{"formula": "O_i in an a-HfO2 stack with TaN(001) electrodes on both sides", "case": "site 6.6 Å from the electrode's outer plane (interface 1, in a-HfO2), 8.0×10¹³ /cm²", "xc": "LAK", "remark": "one site in one model; the defect moves or rebonds away from this site; includes a wider rearrangement of the stack; only one void was searched; not checked against measurements", "formation energy at the electrode's Fermi level (against O2 molecules) [eV]": -3.93}
{"formula": "F replacing N in the TiN(001)/m-HfO2(010)/TiN(001) MIM stack", "case": "site in the electrode's interface layer (interface 1), CN(Ti) = 5, 9.4×10¹³ cm⁻²", "xc": "LAK", "remark": "one site in one model; not checked against measurements", "formation energy at the electrode's Fermi level (against F2 molecules and N2 molecules) [eV]": -1.41}
{"formula": "F-substituted O site in an a-SiO2 stack with Ru(0001) electrodes on both sides and 1.1 more O per square nanometre", "case": "interface 1, a-SiO2 side, 10.4 Å from the electrode's surface plane, site bonded to 2 Si, 10.5×10¹³ /cm²", "xc": "r2SCAN", "remark": "one site in one model; the defect moves or rebonds away from this site; a lone defect's would differ; not checked against measurements", "formation energy at the electrode's Fermi level (against F2 molecules and O2 molecules) [eV]": 2.22}
{"formula": "O_i in a TiN(001)/a-Ta2O5/TiN(001) stack with 5.2 extra O atoms/nm²", "case": "1.8 Å from the terminating plane of the electrode at interface 2, density per area 8.6×10¹³ cm⁻²", "xc": "PBEsol", "remark": "one site in one model; includes another atom's leaving its site; not checked against measurements", "formation energy at the electrode's Fermi level (against O2 molecules) [eV]": -2.28}
{"formula": "N_O in the TiN(001)/m-ZrO2(010)/TiN(001) stack with 5.5 excess O per nm²", "case": "0.7 Å from the terminating plane of the electrode at interface 1, local bonding 1 Ti + 2 Zr, density per area 9.2×10¹³ cm⁻²", "xc": "LAK", "remark": "one site in one model; the defect moves or rebonds away from this site; includes another atom's leaving its site; includes a wider rearrangement of the stack; not checked against measurements", "formation energy at the electrode's Fermi level (against N2 molecules and O2 molecules) [eV]": 3.61}
{"formula": "Cl-substituted O site in an a-SiO2 stack with Mo(110) electrodes on both sides and 1.8 more O per square nanometre", "case": "2.0 Å from the terminating plane of the electrode at interface 1, local bonding 2 Mo + 1 Si, density per area 8.9×10¹³ cm⁻²", "xc": "HSE06", "remark": "one site in one model; the defect moves or rebonds away from this site; includes another atom's leaving its site; includes a wider rearrangement of the stack; not checked against measurements", "formation energy at the electrode's Fermi level (against Cl2 molecules and O2 molecules) [eV]": 1.73}
{"formula": "O on N's site in a stack of amorphous Al2O3 between TiN(001) electrodes with 5.2 more O per nm²", "case": "4.3 Å inside the electrode from interface 1, at a site bonded to 6 Ti, 8.6×10¹³ per cm²", "xc": "HSE06", "remark": "one site in one model; not checked against measurements", "formation energy at the electrode's Fermi level (against O2 molecules and N2 molecules) [eV]": -1.50}
{"formula": "La on Zr's site in a stack of orthorhombic Hf0.5Zr0.5O2 between W(001) electrodes with 6.0 more O per nm²", "case": "2.7 Å from the electrode's outermost atomic layer at interface 1, bonded to 7 O, 7.5×10¹³ cm⁻²", "xc": "HSE06", "remark": "one site in one model; includes a wider rearrangement of the stack; a hybrid's energy for a metal is a doubtful reference; not checked against measurements", "formation energy at the electrode's Fermi level (against double hcp La and hcp Zr) [eV]": -0.91}
{"formula": "O vacancy in a stack of monoclinic HfO2(010) sandwiched between Mo(110) electrodes", "case": "8.7 angstrom from the electrode's outer atomic plane at interface no. 1, inside monoclinic HfO2, bonding partners 3 Hf, 9.4×10¹³ per square centimetre", "xc": "r2SCAN", "remark": "one site in one model; not checked against measurements", "formation energy at the electrode's Fermi level (against O2 molecules) [eV]": 6.87, "scavenging energy to move this site's O into the electrode (negative if favourable) (between the electrode's inner atoms) [eV]": 6.10, "energy to move this site's O to the nearer interface (negative if favourable) [eV]": 2.18}
{"formula": "La on Al's site in a stack of amorphous Al2O3 between Mo(110) electrodes with 6.2 more O per nm²", "case": "5.5 Å from the electrode's outer plane at interface 1, in the amorphous Al2O3, at a site bonded to 5 O, 8.9×10¹³ per cm²", "xc": "r2SCAN", "remark": "one site in one model; the defect moves or rebonds away from this site; includes a wider rearrangement of the stack; not checked against measurements", "formation energy at the electrode's Fermi level (against double hcp La and fcc Al) [eV]": -0.44}
{"formula": "Al on the Hf site of an amorphous HfO2 film stacked between Pt(111) electrodes", "case": "interface 2, a-HfO2 side, 9.0 Å from the electrode's surface plane, site bonded to 7 O, 9.9×10¹³ /cm²", "xc": "HSE06", "remark": "one site in one model; the defect moves or rebonds away from this site; includes a wider rearrangement of the stack; run without spin; a hybrid's energy for a metal is a doubtful reference; not checked against measurements", "formation energy at the electrode's Fermi level (against fcc Al and hcp Hf) [eV]": 3.97}
{"formula": "interstitial F in a stack of monoclinic HfO2(001) sandwiched between Ti3AlC(001) electrodes", "case": "defect in the m-HfO2 layer, 7.6 Å away from the electrode's terminating plane at interface 1, at a density of 7.5 × 10¹³ cm⁻²", "xc": "LAK", "remark": "one site in one model; the defect moves or rebonds away from this site; far spins add noise; only one void was searched; not checked against measurements", "formation energy at the electrode's Fermi level (against F2 molecules) [eV]": -4.31}
{"formula": "La on the Hf site of an amorphous HfO2 film stacked between Ru(0001) electrodes", "case": "interface 2, a-HfO2 side, 9.4 Å from the electrode's surface plane, site bonded to 7 O, 10.5×10¹³ /cm²", "xc": "HSE06", "remark": "one site in one model; includes a wider rearrangement of the stack; run without spin; a hybrid's energy for a metal is a doubtful reference; not checked against measurements", "formation energy at the electrode's Fermi level (against double hcp La and hcp Hf) [eV]": -1.13}
{"formula": "substitutional O at the N site in an amorphous SiO2 stack between TaN(001) electrodes with 4.0 extra O/nm²", "case": "electrode site coordinated to 6 Ta, 3.5 Å in from interface 2, density per area 8.0×10¹³ cm⁻²", "xc": "r2SCAN", "remark": "one site in one model; the defect moves or rebonds away from this site; not checked against measurements", "formation energy at the electrode's Fermi level (against O2 molecules and N2 molecules) [eV]": -1.21}
{"formula": "interstitial O in a stack of monoclinic HfO2(010) between W(110) electrodes with 5.6 more O per nm²", "case": "in the electrode, 3.5 Å from interface 1, 9.4×10¹³ cm⁻²", "xc": "r2SCAN", "remark": "one site in one model; includes a wider rearrangement of the stack; not checked against measurements", "formation energy at the electrode's Fermi level (against O2 molecules) [eV]": 0.17}
{"formula": "an O vacancy in a stack of orthorhombic Hf0.5Zr0.5O2 between TiN(111) electrodes", "case": "1.4 Å from the electrode's outer plane at interface 2, at a site bonded to 2 Hf + 3 Ti, 6.3×10¹³ per cm²", "xc": "HSE06", "remark": "one site in one model; run without spin; not checked against measurements", "formation energy at the electrode's Fermi level (against O2 molecules) [eV]": 5.11, "scavenging energy to move this site's O into the electrode (negative if favourable) (between the electrode's inner atoms) [eV]": 6.39, "scavenging energy to move this site's O into the electrode (negative if favourable) (in a vacancy of N that the electrode already has) [eV]": 0.73, "energy to move this site's O to the nearer interface (negative if favourable) [eV]": -0.38}
{"formula": "interstitial H in a stack of amorphous Al2O3 between W(110) electrodes", "case": "8.7 Å from the electrode's outer plane at interface 1, in the amorphous Al2O3, 8.8×10¹³ per cm²", "xc": "HSE06", "remark": "one site in one model; a lone defect's would differ; only one void was searched; not checked against measurements", "formation energy at the electrode's Fermi level (against H2 molecules) [eV]": 1.29}
{"formula": "Cl replacing O in the TaC(001)/m-HfO2(001)/TaC(001) MIM stack", "case": "2.3 Å from the terminating plane of the electrode at interface 1, local bonding 2 Hf + 1 Ta, density per area 7.5×10¹³ cm⁻²", "xc": "LAK", "remark": "one site in one model; not checked against measurements", "formation energy at the electrode's Fermi level (against Cl2 molecules and O2 molecules) [eV]": 3.72}
{"formula": "O-vacancy defect in a sandwich of Pt(111), amorphous ZrO2 and Pt(111)", "case": "2.1 Å from the terminating plane of the electrode at interface 1, local bonding 1 Pt + 3 Zr, density per area 9.9×10¹³ cm⁻²", "xc": "LAK", "remark": "one site in one model; includes a wider rearrangement of the stack; run without spin; not checked against measurements", "formation energy at the electrode's Fermi level (against O2 molecules) [eV]": 1.92, "scavenging energy to move this site's O into the electrode (negative if favourable) (between the electrode's inner atoms) [eV]": 2.82, "energy to move this site's O to the nearer interface (negative if favourable) [eV]": 0.59}